Computed values

Task: estimate the harmonic transition-state theory on rev-vdW-DF2 result for the reaction Ru(Me-amd)(CO)* → Ru(CO)* + Me-amd* on Ru(10-15) precovered with 11.8 O per nm² (1.35 nm² cell, Me-amd: N,N'-dimethylacetamidinate) (remark: this method missed its lab check on clean surfaces' barriers; the saddle has no imaginary mode on a rigid slab; the search may have missed a lower arrangement of the layer; DFT didn't follow the whole path).
Answer: log10 of the forward rate coefficient in s⁻¹ at 200 °C -3.7, log10 of the forward rate coefficient in s⁻¹ at 300 °C -1.1 and log10 of the forward rate coefficient in s⁻¹ at 400 °C 0.6